{"compound": "monoclinic GaAl2Zn6V3", "space_group": "C2/m", "system": "pressurized to 4 GPa", "method": "r2SCAN", "lowest zone-centre optic mode frequency (negative when imaginary) [cm⁻¹]": 127.5}
{"compound": "MgPrZn", "space_group": "P-62m", "method": "PET-OMat-S (machine-learned potential)", "single-crystal elastic constant C44 [GPa]": 26.60, "Poisson's ratio (Voigt–Reuss–Hill average)": 0.344, "polycrystalline longitudinal elastic wave velocity vl [km s⁻¹]": 3.615, "polycrystalline transverse sound velocity [km s⁻¹]": 1.762, "θD from elastic constants [K]": 202.0}
{"compound": "cubic Pt3Nb", "space_group": "Pm-3m", "method": "AM05", "remark": "without LO-TO splitting", "highest-frequency Γ mode without LO–TO splitting [cm⁻¹]": 174}
{"compound": "Ca3Sb2S4Te2", "space_group": "R-3m", "system": "-1.5% biaxial strain in the (0001) plane", "method": "rVV10", "remark": "without LO-TO splitting", "highest-frequency Γ mode without LO–TO splitting [cm⁻¹]": 310}
{"compound": "orthorhombic Al5Cu", "space_group": "Pmmm", "method": "PET-OMAD-S (machine-learned potential)", "V/N [Å³ per atom]": 15.2}
{"compound": "MgZn3SeS2Te", "space_group": "Amm2", "method": "PBEsol", "ΔEf [eV/atom]": -0.79}
{"compound": "rhombohedral GaCdPSe", "space_group": "R3m", "method": "r2SCAN", "V/N [Å³ per atom]": 24.0}
{"compound": "CsZnI3", "space_group": "Cmc21", "system": "at 6 GPa", "method": "r2SCAN", "remark": "without LO-TO splitting", "highest-frequency Γ mode without LO–TO splitting [cm⁻¹]": 222}